Simulation summary

1. Ga<sub>2</sub>Ni<sub>4</sub>ScTi [P-6m2]: DFT (r2SCAN) colour CIELAB (L*) 78, colour CIELAB (a*) -2, colour CIELAB (b*) -1, colour CIELAB (C*) 2
2. Ta8NbW2 [C2/m]: DFT (r2SCAN) interband ε2 (0.5 eV) 115, interband ε2 (0.75 eV) 48, interband ε2 (1 eV) 22, interband ε2 (1.25 eV) 13, interband ε2 (1.5 eV) 12, interband ε2 (2 eV) 14